Simulation summary

| Compound | Symmetry | Method | Result |
|---|---|---|---|
| monoclinic LaMgAuTe3 | P21/m, #11 | r2SCAN+rVV10 | electron occupation of the 5d subshell per lanthanum atom 2.0; electron occupation of the 4f subshell per lanthanum atom 0.2; normalized first moment of the occupied La 4f projected density of states about the VBM -1.70 eV; electron occupation of the 5d subshell per gold atom 9.7; normalized first moment of the occupied Au 5d projected density of states about the VBM -4.48 eV; electron occupation of the 5s subshell per tellurium atom 1.8 |
| monoclinic Y4GeAs2S | P2/m, #10 | r²SCAN | electron occupation of the 4d subshell per yttrium atom 1.9; electron occupation of the 4s subshell per germanium atom 1.4; occupied Ge 4s band center relative to the Fermi level -7.86 eV; electron occupation of the 4p subshell per germanium atom 3.2; occupied Ge 4p band center relative to the Fermi level -1.34 eV; electron occupation of the 4s subshell per arsenic atom 1.5 |